Calculated properties

| compound | symmetry | case | theory | remark | surface energy [J/m2] |
|---|---|---|---|---|---|
| AlGaP₂ | R3m, No. 160 | (112̄0) face, t_film = 5.8 Å | DFT (PBE) | doubtful: it includes the strain energy of another functional's geometry | 0.90 |
| hexagonal La₂O₃ | P3̄m1, No. 164 | (0001) face, t_film = 12.1 Å | DFT (PBE) | doubtful: it includes the strain energy of another functional's geometry | 0.59 |
| Si₄TiV | Amm2, No. 38 | (010) face, t_film = 3.5 Å | DFT (PBE) | - | 2.04 |
| ThSiO4 | I41/amd | (110) surface, 5.0 Å film | DFT-LDA | doubtful: it includes the strain energy of another functional's geometry | 1.34 |
| hexagonal CuS | - | (0001) face, t_film = 13.5 Å | PBE+D4 | doubtful: it includes the strain energy of another functional's geometry | 0.94 |
| wurtzite CdTe | - | (101̄0) face, t_film = 8.1 Å | r²SCAN+D4 | - | 0.30 |
| B27 SiTi | - | (100) face, t_film = 12.9 Å | DFT (PBE) | doubtful: it includes the strain energy of another functional's geometry | 2.37 |
| LiVO2 | R-3m | (11-20) surface, 5.5 Å film | PET-MAD-S 1.6 (machine-learned potential) | - | 1.41 |
| HfZr2N3 | P-3m1 | (10-10) surface, 5.6 Å film | DFT (PBE) | - | 2.45 |
| CTaTi | Imma, No. 74 | (110) face, t_film = 4.3 Å | PET-OMAD-S (machine-learned potential) | - | 2.29 |
| MoN₂Ti | P6̄m2, No. 187 | (112̄0) face, t_film = 7.1 Å | DFT-LDA | doubtful: it includes the strain energy of another functional's geometry | 3.28 |
| Cu₃KS₂ | C2/m, No. 12 | (100) face, t_film = 6.6 Å | BLYP | doubtful: it includes the strain energy of another functional's geometry | 0.30 |